| Formula | Symmetry | System | observed | Method | Remark | Result |
|---|---|---|---|---|---|---|
| Ag1 Cu2 Nb1 Se4 | P-42m | - | - | HSE06 with spin-orbit coupling | - | HSE06-calculated overall uniaxial share of spin polarisation at the conduction band edge 50 %; E$_{g}$^dir − E$_{g}$ (HSE06+SOC) 0.69 eV; valley splitting Δ$_{v}$ of the valence band edge at the HSE06 level 0.000 meV; relative weight of the Rashba component in the HSE06 conduction-band-edge spin texture 0.00 %; Rashba contribution to the spin texture at the valence band edge (HSE06) 0.00 % |
| Ge1 Pt2 Rh1 | Fmmm | - | - | G₀W₀@r²SCAN | - | G0W0 quasiparticle lifetime of electrons 2 eV above the Fermi level 6.6 fs; G0W0 electron inelastic mean free path at 2 eV 4.0 nm; G0W0 electron inelastic mean free path at 5 eV 2.0 nm; hot-hole lifetime at 2 eV (G0W0) 3.9 fs; inelastic mean free path (IMFP) of 2 eV holes from G₀W₀ 0.9 nm |
| As1 Ge1 W1 | C2/m | - | - | r2SCAN | - | volume 16.9 Å³/atom |
| Bi2 Ca1 O5 | Pbca | - | - | r²SCAN+rVV10 | - | density 7.39 g/cc; energy relative to competing phases 14 meV atom⁻¹; cohesive energy per atom 4.43 eV/atom |
| Ba1 Zn1 | Pnma | - | - | isotropic Eliashberg theory in r²SCAN | - | superconducting critical temperature T$_{c}$ from the isotropic Eliashberg equations 2.2 K |
| As4 Be1 Cd1 Sn2 | I-42m | - | - | r²SCAN+rVV10 | - | lattice thermal conductivity κ$_{a}$ at 300 K from r2SCAN BTE calculations 14.97 W m-1 K-1; κ$_{lat}$,b (300 K, BTE, r2SCAN) 14.97 W m-1 K-1; lattice thermal conductivity κ$_{L}$ in the c direction at 300 K from the phonon BTE with the r2SCAN functional 11.64 W m-1 K-1; phonon MFP at 50% of cumulative κ$_{L}$ at 300 K from the Boltzmann transport equation with r2SCAN 215.7 nm; r2SCAN-BTE orientationally averaged lattice thermal conductivity at 300 K in the isotopically pure limit 14.42 W m-1 K-1; τ$_{4ph}$⁻¹/τ$_{tot}$⁻¹ for heat-carrying modes (r2SCAN-BTE, T = 300 K) 12.7 % |
| S6 Sc1 Y3 | Pnnm | - | - | Boltzmann equation in r²SCAN | - | relative coherence contribution to the lattice thermal conductivity at 300 K (BTE, r2SCAN) 17.80 %; max/min LTC anisotropy at 300 K (DFT-r2SCAN + BTE) 2.87; lattice thermal conductivity along the least conductive direction at 300 K (r2SCAN) 1.31 W m-1 K-1; average phonon broadening relative to mode frequency at 300 K from the BTE with the r2SCAN functional 1.99 %; isotropic average of the lattice thermal conductivity tensor at 300 K (Boltzmann transport, r2SCAN meta-GGA) 2.21 W m-1 K-1 |
| Cl3 Nd1 Sc1 | C2/m | - | - | r²SCAN+rVV10 | - | volume 25.6 Å³/atom |
| stannite CuZn$_{2}$GaS$_{4}$ | - | - | - | DD-RSH-CAM with spin-orbit coupling | - | theoretical band gap E$_{g}$ 3.35 eV |
| lanthanum stannate pyrochlore | - | - | - | r²SCAN with independent particles and HSE06's gap | - | Abbe number 38.3; spread of the absorption onset energy E$_{onset}$ between polarisations 0.00 eV; ion-clamped dielectric constant within the independent-particle approximation (IPA) 3.92; maximum theoretical power conversion efficiency (PCE) of a solar absorber layer 500 nm thick 0.0 %; α at λ = 589 nm 0.00 per μm |
| Al2 Ge1 Mg1 N4 | Pmn2$_{1}$ | temperature: 300, bands: hse06, carriers: holes, doping: 19 | - | AMSET without the carriers' screening of phonons (r²SCAN's bands fitted to HSE06's, with spin-orbit coupling) | - | μ$_{h}$ (AMSET, 300 K) 69 cm²/Vs; hole mobility μ$_{h}$ at 300 K along the second-highest-mobility axis (AMSET) 23 cm²/Vs; fraction of hole scattering due to polar phonons in the pure crystal at 300 K 49 %; 1/τ$_{POP}$ (holes, pure crystal, 300 K) 11.6 per ps; μ$_{h}$ (p = 10¹⁹ cm⁻³, 300 K, AMSET) 23 cm²/Vs; AMSET electrical conductivity at 300 K for a hole concentration of 10¹⁹ cm⁻³ 38 S/cm |
| Li2 Pd2 Si1 | Fddd | - | - | r²SCAN+rVV10 | - | density 6.43 g/cc; energy relative to competing phases -1 meV atom⁻¹; cohesive energy per atom 3.99 eV/atom; electronic DOS g(E$_{F}$) 0.24 per eV per atom |
| B2 Ni1 W1 | Pnma | - | - | r²SCAN with the coupling to phonons | - | electronic specific heat coefficient γ calculated with r2SCAN 2.59 mJ/(mol K²) |
| antimony(III) telluride | R-3m | - | thermal conductivity 4 W/(m K) (in the basal plane, bulk, approximate), thermal conductivity 1 W/(m K) (along c, bulk, approximate) | r²SCAN+rVV10 | - | lattice thermal conductivity κ$_{a}$ at 300 K from r2SCAN BTE calculations 2.05 W m-1 K-1; κ$_{lat}$,b (300 K, BTE, r2SCAN) 2.05 W m-1 K-1; lattice thermal conductivity κ$_{L}$ in the c direction at 300 K from the phonon BTE with the r2SCAN functional 0.72 W m-1 K-1; phonon MFP at 50% of cumulative κ$_{L}$ at 300 K from the Boltzmann transport equation with r2SCAN 15.1 nm; r2SCAN-BTE orientationally averaged lattice thermal conductivity at 300 K in the isotopically pure limit 1.62 W m-1 K-1; τ$_{4ph}$⁻¹/τ$_{tot}$⁻¹ for heat-carrying modes (r2SCAN-BTE, T = 300 K) 9.3 % |
| As6 Sn2 Sr5 | Pbam | - | - | r²SCAN+rVV10 | - | density 4.99 g/cc; energy relative to competing phases -16 meV atom⁻¹; cohesive energy per atom 3.78 eV/atom |
| Sr2Au6Ge3 | P-62m | (11-21) surface | - | r2SCAN | - | surface formation energy 0.76 J m-2 |
| niobium(V) oxide (0 1 0) surface | Cmmm | - | - | r2SCAN | - | surface formation energy 0.75 J m-2 |
| B1 magnesium sulphide | - | - | - | a photodiode's simulation (drift-diffusion, with HSE06's gap and AMSET on r²SCAN's bands) | - | photodiode 3 dB bandwidth 5.24 GHz; bandwidth × quantum efficiency 5.24 GHz; J$_{sat}$ 505.9 A/cm²; quantum efficiency η at λ = 193 nm 100 % |
| Fe3 Si2 Zr1 | P6/mmm | temperature: 300 | - | self-consistent phonons (a learned potential corrected by r²SCAN, on DFT's structure as the potential relaxed it when warm) | - | lowest static phonon frequency in the supercell at 300 K (SCPH, r2SCAN-corrected potential) 70 cm⁻¹; static-limit frequency of the lowest-lying mode that doubles the unit cell, from SCPH at 300 K with a machine-learned potential corrected to the r2SCAN level 81 cm⁻¹; static-limit frequency of the softest q = 0 optical phonon at 300 K from SCPH with a machine-learned force field corrected to r²SCAN 93 cm⁻¹; degree of anharmonicity at 300 K with zero-point vibrations included (SCPH, ML potential corrected to r2SCAN) 0.13; volume at 300 K from SCPH with an r2SCAN-corrected machine-learned potential 13.68 Å³/atom; F$_{vib}$(300 K, SCPH, r2SCAN-corrected MLIP) 12.2 meV atom⁻¹ |
| Fe3 Ga1 Pt4 | P4/mmm | - | - | r2SCAN | - | density 14.97 g/cc; energy relative to competing phases 24 meV atom⁻¹; cohesive energy per atom 5.34 eV/atom; electronic DOS g(E$_{F}$) 0.48 per eV per atom |
| half-Heusler TiPtSn | F-43m | - | - | r²SCAN+rVV10 | - | enthalpy of formation -0.93 eV/atom |
| Ba1 La1 Pb1 (0 0 1) surface | I4/mmm | - | - | r2SCAN | - | surface formation energy 0.32 J m-2 |
| Ti3P-type Ta$_{3}$Si | - | - | density 14.11 g/cm³ (PTi3 type) | r2SCAN | - | density 14.12 g/cc; energy relative to competing phases -22 meV atom⁻¹; cohesive energy per atom 7.62 eV/atom; electronic DOS g(E$_{F}$) 0.49 per eV per atom |
| Al1 Ba2 Pt1 | R3m | - | - | r2SCAN | - | B$_{0}$ 15 GPa |
| Br1 Cr1 S4 Sb2 | C2/m | temperature: 300 | - | Boltzmann equation in PET-OMat, on a structure that the potential relaxed and DFT didn't | without scattering by spins | Tr(κ$_{L}$)/3 at 300 K (BTE, ML interatomic potential) 1.54 W m-1 K-1; phonon thermal conductivity in the direction of highest conductivity at 300 K from Boltzmann transport calculations with an ML potential 2.95 W m-1 K-1; phonon thermal conductivity κ$_{ph}$ in the direction where it is lowest, from the Boltzmann equation with an ML potential at 300 K 0.48 W m-1 K-1; ratio of maximum to minimum directional lattice thermal conductivity at 300 K from the Boltzmann transport equation with a machine learning interatomic potential 6.09; direction-averaged LTC in the isotopically pure limit at 300 K (MLP-based phonon BTE) 1.55 W m-1 K-1; κ$_{ph}$(300 K) along a from Boltzmann transport with a machine-learned force field 1.03 W m-1 K-1 |
| Ge1 Ta2 (1 0 1) surface | Pnma | - | - | r2SCAN | - | surface formation energy 2.26 J m-2 |
| Ca1 Cu2 S2 | P-3m1 | - | - | HSE06 | - | theoretical band gap E$_{g}$ 2.48 eV |
| Be2 Te3 Zn1 | Cc | - | - | HSEsol | - | theoretical min. direct gap 2.98 eV; theoretical band gap with SOC 2.29 eV; density 5.43 g/cc; energy relative to competing phases 11 meV atom⁻¹ |
| chromium(II) orthosilicate | Fddd | - | - | r²SCAN+U | - | density 4.23 g/cc; energy relative to competing phases 90 meV atom⁻¹ |
| Be1 Cd3 Se4 | I-42m | - | - | r²SCAN+rVV10 | - | net magnetization 0.00 μB per atom |
| Cr2 Mg1 Se4 | Fd-3m | - | - | r2SCAN | - | enthalpy of formation -1.04 eV/atom |
| sodium hexachlorostannate(IV) | Pnnm | - | - | HSE06 | - | volume 28.8 Å³/atom |